Calculations on hexagonal NiS ([1-100] axis strained uniaxially by -1.6%) with MACE-MPA-0 (machine-learned potential) yield an energy relative to the unstrained structure of 0.975 meV/atom and an axial stress under uniaxial loading (tensile positive) of -1.484 GPa.
Calculations on rutile GeO2 (P42/mnm) (-3.6% biaxial strain in the (001) plane, other dimensions held) with PBEsol yield an energy relative to the unstrained structure of 41.48 meV/atom and an avg. in-plane stress (+ = tension) of -21.51 GPa.
Calculations on zinc-blende BeSe (F-43m) ([111] axis strained uniaxially by -0.75%) with PBEsol yield an energy relative to the unstrained structure of 0.497 meV/atom and an axial stress under uniaxial loading (tensile positive) of -1.188 GPa.
Calculations on AlBP2 (P3m1) (+3% [1-100] uniaxial strain, lateral dimensions fixed) with PBEsol yield an energy relative to the unstrained structure of 8.399 meV/atom and an axial stress under uniaxial loading (tensile positive) of 5.560 GPa.
Calculations on TiSi2C3 (I-4m2) (+3% biaxial strain in the (001) plane, other dimensions held) with PET-OMat-S (machine-learned potential) yield an energy relative to the unstrained structure of 25.39 meV/atom and an avg. in-plane stress (+ = tension) of 11.16 GPa.
Calculations on hexagonal diamond Si ([11-20] axis strained uniaxially by +1.5%) with PBE yield an energy relative to the unstrained structure of 2.299 meV/atom and an axial stress under uniaxial loading (tensile positive) of 2.393 GPa.
With r2SCAN, we obtain for zinc-blende GaSb (+2.25% [111] uniaxial strain, lateral dimensions fixed) an energy relative to the unstrained structure of 4.581 meV/atom and an axial stress under uniaxial loading (tensile positive) of 2.370 GPa.
With rVV10, we obtain for half-Heusler TiCoSb (+2.4% biaxial (001) strain at constant perpendicular cell length) an energy relative to the unstrained structure of 18.07 meV/atom and an avg. in-plane stress (+ = tension) of 6.884 GPa.
With PET-MAD-S 1.6 (machine-learned potential), we obtain for B3N2As (I-4m2) (+1.6% biaxial (001) strain at constant perpendicular cell length) an energy relative to the unstrained structure of 6.322 meV/atom and an avg. in-plane stress (+ = tension) of 7.686 GPa.
Calculations on C (Fd-3m) (-1.6% biaxial strain in the (001) plane) with PET-OMat-S (machine-learned potential) yield an energy relative to the unstrained structure of 10.63 meV/atom and an avg. in-plane stress (+ = tension) of -18.94 GPa.
With LDA, we obtain for ordered Sc0.5In0.5N (P4/mmm) (applied [001]–[110] shear of +5.4%) an energy relative to the unstrained structure of 14.19 meV/atom and a σ_shear of 7.211 GPa.
Calculations on KZnAs (P63/mmc) ([0001] axis strained uniaxially by +1%) with PBEsol yield an energy relative to the unstrained structure of 0.246 meV/atom and an axial stress under uniaxial loading (tensile positive) of 0.402 GPa.
With rigid-ion Morse (force field), we obtain for zincite (ZnO) (under biaxial strain of +3.6% in the (0001) plane) an energy relative to the unstrained structure of 12.68 meV/atom and an avg. in-plane stress (+ = tension) of 2.216 GPa.
With r2SCAN, we obtain for Cs2TiCl6 (Fm-3m) (under biaxial strain of -0.8% in the (001) plane) an energy relative to the unstrained structure of 0.439 meV/atom and an avg. in-plane stress (+ = tension) of -0.165 GPa.
With rigid-ion Morse (force field), we obtain for cassiterite (SnO2) (under biaxial strain of -1.6% in the (001) plane) an energy relative to the unstrained structure of 7.989 meV/atom and an avg. in-plane stress (+ = tension) of -6.850 GPa.
Calculations on Nb2AlC MAX phase (+3.6% [0001] uniaxial strain, lateral dimensions fixed) with PET-OMAD-S (machine-learned potential) yield an energy relative to the unstrained structure of 15.77 meV/atom and an axial stress under uniaxial loading (tensile positive) of 9.227 GPa.
Calculations on Cu2Al3 (P-3m1) (under biaxial strain of +1% in the (0001) plane) with EAM (force field) yield an energy relative to the unstrained structure of 3.611 meV/atom and an avg. in-plane stress (+ = tension) of 4.217 GPa.
With r2SCAN, we obtain for ordered Si0.5Ge0.5 (P-6m2) (-3.6% biaxial (10-10) strain at constant perpendicular cell length) an energy relative to the unstrained structure of 42.07 meV/atom and an avg. in-plane stress (+ = tension) of -9.328 GPa.
With SCAN, we obtain for GaBAs2 (P-4m2) (-3.6% [110] uniaxial strain, lateral dimensions fixed) an energy relative to the unstrained structure of 11.97 meV/atom and an axial stress under uniaxial loading (tensile positive) of -6.180 GPa.
Calculations on ZB GaAs ([110] axis strained uniaxially by -1.2%) with r2SCAN yield an energy relative to the unstrained structure of 1.237 meV/atom and an axial stress under uniaxial loading (tensile positive) of -1.475 GPa.
With PBE+rVV10L, we obtain for Ca3BN3 (P4/mmm) (-3.6% biaxial strain in the (001) plane) an energy relative to the unstrained structure of 23.57 meV/atom and an avg. in-plane stress (+ = tension) of -7.535 GPa.
Calculations on rock-salt BaS (-2.4% biaxial (110) strain at constant perpendicular cell length) with CHGNet 0.3.0 (machine-learned potential) yield an energy relative to the unstrained structure of 11.01 meV/atom and an avg. in-plane stress (+ = tension) of -2.272 GPa.
With GFN1-xTB (tight binding), we obtain for cooperite (PtS) (under biaxial strain of -3% in the (001) plane) (remark: doubtful: it relaxed to a cell whose proportions differ from the given one's by over 8%) an energy relative to the unstrained structure of 9.081 meV/atom and an avg. in-plane stress (+ = tension) of -2.379 GPa.
With PBEsol, we obtain for blue gold (AuIn2) (under biaxial strain of +3% in the (111) plane) (remark: doubtful) an energy relative to the unstrained structure of 13.77 meV/atom.
With MACE-MPA-0 (machine-learned potential), we obtain for zinc-blende ZnTe (under biaxial strain of -0.5% in the (110) plane) an energy relative to the unstrained structure of 0.401 meV/atom and an avg. in-plane stress (+ = tension) of -0.433 GPa.
Calculations on TiSi3C4 (P-4m2) (under biaxial strain of +1% in the (001) plane) with PET-OMat-S (machine-learned potential) yield an energy relative to the unstrained structure of 2.372 meV/atom and an avg. in-plane stress (+ = tension) of 3.347 GPa.
With PET-OMat-S+D3(BJ) (machine-learned potential), we obtain for cubic BaF2 ([001] axis strained uniaxially by -2.4%) an energy relative to the unstrained structure of 2.460 meV/atom and an axial stress under uniaxial loading (tensile positive) of -1.602 GPa.
Calculations on YAlN2 (P3m1) (+2% biaxial (0001) strain at constant perpendicular cell length) with PBEsol yield an energy relative to the unstrained structure of 9.825 meV/atom and an avg. in-plane stress (+ = tension) of 5.438 GPa.
Calculations on rhombohedral Al4C3 (+2.25% [0001] uniaxial strain, lateral dimensions fixed) with PBEsol yield an energy relative to the unstrained structure of 6.333 meV/atom and an axial stress under uniaxial loading (tensile positive) of 7.808 GPa.
Calculations on rock-salt TiN (Fm-3m) ([111] axis strained uniaxially by +1%) with SevenNet-l3i5 (machine-learned potential) yield an energy relative to the unstrained structure of 0.990 meV/atom and an axial stress under uniaxial loading (tensile positive) of 3.333 GPa.
With PBEsol, we obtain for anduoite (RuAs2) (under biaxial strain of +1% in the (001) plane) an energy relative to the unstrained structure of 4.299 meV/atom and an avg. in-plane stress (+ = tension) of 4.191 GPa.
Calculations on Li3In2 (R-3m) (applied [1-100]–[0001] shear of +4.5%) with PET-OMAD-S (machine-learned potential) yield an energy relative to the unstrained structure of 2.313 meV/atom and a σ_shear of 0.911 GPa.